DFT results

| compound | system | method | ground-state q_Bader(Te) [e] | Bader charge difference Δq of Te (defective minus pristine crystal) [e] |
|---|---|---|---|---|
| zinc-blende cadmium telluride | Cd vacancy, charge -2, atom: Te with 3 Cd at 2.78 Å, 2.6 Å from the defect | r²SCAN | -0.52 | 0.08 |